First-principles data

When the reaction MoO2Cl2 → MoO2Cl* + Cl* at a full inhibitor layer of 1,3-diisopropylimidazol-2-ylidene (bound by IiPr → C9H15N2* + ½ H2; 1.7 per nm²), less one molecule per cell, on bare TiN(100) (1.78 nm² cell, gas at 10 Pa) is calculated with transition-state theory on optB88-vdW//r2SCAN+rVV10 (remark: not checked against measurements; its electronic state is in doubt; with estimated vibrations), the Arrhenius activation energy referenced to the adsorbed state at 400 °C is 0.89 eV, the log10(k/s⁻¹) from the adsorbed state at 400 °C is 6.5, the lg(k_rev/s⁻¹), T = 400 °C is 10.1 and the log10(r_fwd / s⁻¹) per site at 400 °C, reverse reaction neglected is 4.2. We ran transition-state theory on r2SCAN+rVV10 on H2 adsorbed on a-SiO2/O-Co(CO)2* with 4.1 OH nm⁻², formed via O-H* + CoCp(CO)2 → O-Co(CO)2* + CpH (1.45 nm² cell, gas at 10 Pa) (remark: not checked against measurements; one patch of a glass that a learned potential made; the precursor's own reaction is doubtful; the slab has a lower form) and found that its log10 of the equilibrium fractional coverage of the molecular (non-dissociated) precursor state at 250 °C, ignoring its reactions is -7.1. When the reaction [C4H9S]* + LaCp3 → C5H5* + [C4H9S]La(C5H5)2* (LaCp3 = tris(cyclopentadienyl)lanthanum) at a full inhibitor layer of butanethiol (bound by BuSH + OH* → C4H9S* + H2O; 3.3 per nm²) on a-HfO2 slab with 6.7 surface OH per nm² (1.19 nm² cell) is calculated with ωB97M-V//r2SCAN+rVV10 (remark: not checked against measurements; an unconfirmed saddle; one patch of a glass that a learned potential made), the ETS − E(separated reactants) is -0.19 eV and the activation energy from the adsorbed state is 1.29 eV. We ran transition-state theory on rev-vdW-DF2//r2SCAN+rVV10 on tris(acetylacetonato)rhodium adsorbed on a full inhibitor layer of aniline (bound by aniline → C6H6N* + ½ H2; 1.9 per nm²), less one molecule per cell, on bare Ru(0001) slab (1.57 nm² cell, gas at 10 Pa) (remark: not checked against measurements; with estimated vibrations) and found that its log10 of the equilibrium fractional coverage of the molecular (non-dissociated) precursor state at 250 °C, ignoring its reactions is -4.7. When H2 adsorbed on a full inhibitor layer of CF3COOH (bound by CF3COOH → C2O2F3* + ½ H2; 6.1 per nm²) on bare Cu(111) slab (1.48 nm² cell, gas at 10 Pa) is calculated with transition-state theory on optB88-vdW//r2SCAN+rVV10 (remark: r2SCAN+rVV10 missed its lab check on layers' densities and losses), the log10 of the equilibrium fractional coverage of the molecular (non-dissociated) precursor state at 250 °C, ignoring its reactions is -12.4. When the reaction MoCl5 → MoCl4* + Cl* at a full inhibitor layer of butanal (bound by butanal → C4H7O* + ½ H2; 4.0 per nm²), less one molecule per cell, on bare W(110) slab (1.48 nm² cell) is calculated with r2SCAN+rVV10 (remark: other bonds change too; the inhibitors move aside, over an unknown barrier), the TS bond length of the reacting Mo–Cl pair is 3.23 angstrom, the TS bond length of the reacting Mo–W pair is 2.94 angstrom and the TS bond length of the reacting Cl–W pair is 2.45 angstrom.